Simulation summary

Within r²SCAN, Zr5CuSn3 (P63/mcm) is found to have a unscreened plasma energy of free electrons of 2.66 eV, a least unscreened plasma energy over polarisations of 1.92 eV, a lowest plasmon of 16.46 eV, a sunlight absorbed by an opaque piece of 49 %, a daylight through a 10 nm film of 26 % and a width of hyperbolic range of 0.00 eV.
ZrAs (Fm-3m) was studied in r²SCAN, where its unscreened plasma energy of free electrons equals 6.13 eV, its lowest plasmon equals 18.61 eV, its sunlight absorbed by an opaque piece equals 44 %, its daylight through a 10 nm film equals 38 % and its mean interband ε2 from 800 to 2500 nm equals 12.